DFT-r2SCAN run on Pd3Au2Ga in Cmmm finished: number of electrons in occupied 4d states per Pd atom = 9.4, mean energy of the filled palladium 4d states measured from the Fermi level = -2.82 eV, number of electrons in occupied 5d states per Au atom = 9.7, mean energy of the filled gold 5d states measured from the Fermi level = -4.14 eV, number of electrons in occupied 4s states per Ga atom = 1.2, mean energy of the filled gallium 4s states measured from the Fermi level = -7.21 eV
DFT-r2SCAN run on tetragonal Ce5Ga2Ge in I4/mcm finished: number of electrons in occupied 4p states per Ga atom = 2.1, mean energy of the filled gallium 4p states measured from the Fermi level = -1.38 eV, number of electrons in occupied 4s states per Ge atom = 1.3, mean energy of the filled germanium 4s states measured from the Fermi level = -8.05 eV, number of electrons in occupied 4p states per Ge atom = 2.8, mean energy of the filled germanium 4p states measured from the Fermi level = -1.94 eV